First-principles data

| Compound | Space group | Theory | Result |
|---|---|---|---|
| FeRu2Ir | Pnma | r²SCAN | nearest neighbours (Fe–Ru) 2.61 Å; nearest neighbours (Ru–Ir) 2.65 Å |
| CaY2Cu2AgIn3 | Amm2, no. 38 | r²SCAN | width of hyperbolic range 0.00 eV; mean interband ε2 from 800 to 2500 nm 32 |
| Y2RhIrZn | Imm2 | r²SCAN | states at Fermi level with spin-orbit coupling 0.48 per eV per atom; cohesive energy with spin-orbit coupling 5.08 eV/atom |
| ScFe8Al3 | P3m1, no. 156 | r²SCAN | states at the Fermi level per eV per atom of its element (Sc 3d) 0.85; states at the Fermi level per eV per atom of its element (Fe 3d) 0.71; states at the Fermi level per eV per atom of its element (Al 3p) 0.28 |